| crystal | symmetry | system | functional | result |
|---|---|---|---|---|
| triclinic C3H6N8 | P-1, #2 | at 3 GPa | DSH | calculated lowest direct bandgap 6.796 eV |
| PuMn2 | Fd-3m | - | DFT-r2SCAN | average DOS within approximately ±0.2 eV of the Fermi level 2.302 states/eV per atom |
| orthorhombic Pb4 S1 Se2 Te1 | F222, #22 | -1.5% biaxial strain in the (110) plane | DFT-r2SCAN | d_max from S to its first coordination shell 3.116 angstrom; strain perpendicular to the (110) plane 1.114 % |
| Fe2Ru9Ag | P4/mmm | - | DFT-PBEsol | calculated band-gap energy 0.00 eV |